DFT results

Task: estimate the PBEsol result for ordered CsAl₀.₅Ga₀.₅F₄ (I4/mmm).
Answer: transverse speed of sound in a polycrystal 2.576 km/s and elastic Debye temperature 341.7 K

Task: estimate the HISS result for Al₂Sc₅N₇ (R3̄m) (+1% (0001) biaxial strain).
Answer: calculated band gap 1.89 eV

Task: estimate the r2SCAN-L result for B2 AlIr (Pm3̄m) (ε_[001] = -0.75%, uniaxial).
Answer: density of states within about 0.2 eV of the Fermi level 0.293 states/eV per atom, mean Fermi velocity 3.530 10⁵ m/s, energy relative to the unstrained cell 0.693 meV/atom and uniaxial stress, positive in tension -1.961 GPa

Q: What does PBEsol give for AcKPH (P4/nmm)?
A: The calculated smallest direct gap is 0.812 eV.